| Compound | Space group | System | Theory | Remark | Ionization potential [eV] | expt. |
|---|---|---|---|---|---|---|
| Ba2HgPSb | P21/m | (010) surface, 11.7 Å film | DFT-PBEsol | - | 3.72 | - |
| LiCaGaN₂ | P2₁/c, no. 14 | (010) facet, 6.9 Å film | DFT-PBEsol | - | 3.98 | - |
| TlAlPo₂ | I4/mcm, no. 140 | (101) facet, 5.4 Å film | DFT-r2SCAN | - | 4.89 | - |
| Ca₃W₂N₆ | - | (101)-oriented slab, about 8 Å thick (on the ordered crystal's own axes) | DFT-HSE06 | doubtful: this k-mesh is coarse for a metal | 4.79 | - |
| BaMgBiH | P3m1, no. 156 | (112̄0) facet, 12.0 Å film | MS-PBEl | - | 4.07 | - |
| NbCoP | Pnma | (010) surface, 7.1 Å film | DFT-HSE06 | - | 4.41 | - |
| LaZrSbO6 | P312 | (11-20) surface, 10.8 Å film | r²SCAN+D3(BJ)-ATM | - | 7.00 | - |
| Ca4N2BrI | R-3m | (11-20) surface, 7.4 Å film | rev-vdW-DF2 | - | 3.60 | - |
| SrSiAs₂ | - | (110)-oriented slab, about 10 Å thick (on the ordered crystal's own axes), with P for the outermost As | DFT-PBEsol | - | 4.19 | - |
| Cd3ZnSTe3 | R3m | (11-20) surface, 8.8 Å film | HSE12 | - | 6.09 | - |
| NaLuSe₂ | R3̄m, no. 166 | (112̄0) facet, 8.0 Å film | TASK | - | 5.20 | - |
| K₂SnBr₄ | C2/m, no. 12 | (100) facet, 12.4 Å film | N12 | - | 6.11 | - |
| TlHF₂ | I4/mcm, no. 140 | (100) facet, 14.6 Å film | vdW-DF3-opt2 | - | 7.24 | - |
| ordered Ga₀.₅Al₀.₅P | R3̄m, no. 166 | (112̄0) facet, 5.8 Å film | r²SCAN+rVV10 | - | 5.16 | - |
| HgGa4P4Se | R3m | (11-20) surface, 3.9 Å film | DFT-HSE06 | - | 6.14 | - |
| Rb₂KRhF₆ | Fm3̄m, no. 225 | (110) facet, 9.4 Å film | DFT-r2SCAN | - | 4.93 | - |
| Cd2ZnSe3 | Cmc21 | (110) surface, 8.2 Å film | DFT-HSE06 | - | 6.42 | - |
| FrCdI3 | C2/m | (001) surface, 12.2 Å film | r²SCAN+D3(BJ)-ATM | - | 6.05 | - |
| Mg₃MoN₄ | C2/m, no. 12 | (110) facet, 11.2 Å film | DFT (LDA) | - | 4.74 | - |
| BSe | - | two-dimensional structure | LAK | - | 5.97 | - |
| SrCaMgAsSb | Cmc2₁, no. 36 | (100) facet, 4.5 Å film | BLYP | - | 2.70 | - |
| ordered PdSe₀.₅S₁.₅ | Pc, no. 7 | two-dimensional structure, 2 layers | EV93 | - | 4.60 | - |
| ordered Cd₀.₅Zn₀.₅S | Pmc2₁, no. 26 | (010) facet, 6.9 Å film | DFT-PBEsol | - | 5.88 | - |
| RbAgO2 | C2/c | (100) surface, 6.5 Å film | DFT-r2SCAN | - | 3.22 | - |
| SiO2 | - | (10-11) film, about 14 Å thick, with Se for the outermost O | WC | - | 5.74 | - |
| In3P2As | P63mc | (10-10) surface, 3.6 Å film | DFT-HSE06 | - | 5.58 | - |
| Sn2HfF8 | - | sheet | BLYP | - | 6.27 | - |
| CaTl₂I₄ | C2/m, no. 12 | (100) facet, 6.5 Å film | DFT-HSE06 | - | 6.26 | - |
| RbAgS₃ | C2/c, no. 15 | (001) facet, 3.5 Å film | DFT (LDA) | - | 4.64 | - |
| corundum-type In₂O₃ | - | (0001) facet, 4.9 Å film | DFT-PBEsol | - | 5.66 | In2O3 (Ia-3): ionisation energy 8.15 eV |
| RbSbTe₂ | R3m, no. 160 | (112̄0) facet, 6.7 Å film | DFT-r2SCAN | - | 4.17 | - |
| Na₂ZnPH | P2₁/m, no. 11 | (100) facet, 12.0 Å film | DFT-HSE06 | - | 2.52 | - |